Simulation summary

HfSiO4 (hafnium silicate) (I41/amd, no. 141), Co_Hf defect, charge -2, spin 3/2, about Cs symmetry, nucleus: Co with 6 O at 2.05 to 2.33 Å, part of the defect and with the most spin / r2SCAN on HSE06 geometries (remark: not checked against measurements) / ⁵⁹Co nuclear quadrupole coupling constant: -74.1 MHz
bilayer of GaSe-type Ga2SSe (S-Ga-Ga-Se from the bottom) on GaS sliding from AbbA BaaB to AbbA CbbC stacking, atomic planes listed from the bottom, A/B/C for anions, layers strained to share one in-plane unit cell / LDA (remark: not checked against measurements) / lattice constant a: 3.574 angstrom / change in the electrostatic potential step (top vacuum minus bottom vacuum): -0.3 mV / switchable 2D polarization (half the absolute change in out-of-plane dipole moment per unit area): 0.001 pC/m / energy barrier to sliding out of AbbA BaaB stacking: 14.21 meV per unit cell / sliding barrier per area (out of AbbA BaaB stacking): 1.284 meV/Å² / barrier to slide out of AbbA CbbC stacking: 13.28 meV per unit cell